- alpha-ruthenium triiodide (space group R-3, rhombohedral), 2D form, 3 layers: optB88-vdW cleaving energy 0.32 J/m²
- Ag2SiTe3 (space group Imm2, orthorhombic): HSE06 computed bandgap 0.00 eV